Q: What does rev-vdW-DF2 give for the band of the O-H stretch of OH bonded to Ga and Hf (one mode per cell) at the reacting site after the step Hf-O-H* + GaMe3 → Hf-O-GaMe2* + CH4 (earlier: HfCl4 binds at O-H and loses Cl as HCl, then H2O replaces the grafted group's Cl with OH, releasing HCl (three times)) on α-cristobalite SiO2(101) slab bearing 4.9 single silanols (≡Si-OH) per square nanometer of surface (1.6 nm² supercell) (remark: such values missed their lab check in r2SCAN+rVV10; the product may have lower forms)?
A: The ν̃_harm is 3738 cm^-1.

Task: estimate the RPBE at r2SCAN's lattice result for the Li–Be complex (Li(i)–Be(Ga)) in GaAs (charge 0, C3v symmetry, local vibrational mode: the 3rd highest of 4, 2-fold degenerate) (remark: may depend on the cell's size and k-points).
Answer: ν_harm 353 cm^-1

Task: estimate the r2SCAN+rVV10 result for the band of the skeletal bend at C bonded to Mo and O (mixed with the skeletal bend at Mo bonded to three Al and five C; the 4th highest in wavenumber of 4 such; one mode per cell) at the reacting site after the step Mo(CO)6 → Mo(CO)5* + CO* on clean Al(111) (1.1 nm² supercell) (remark: such values missed their lab check in r2SCAN+rVV10; the product may have lower forms).
Answer: ν̃_harm 337 cm^-1

Task: estimate the HSE06 at r2SCAN's lattice result for a Be-for-In substitution (Be(In)) in InP (charge -1, Td symmetry, local vibrational mode: the highest of 2, 3-fold degenerate).
Answer: ω_harm (64-site cell, 1 k-point) 454 cm^-1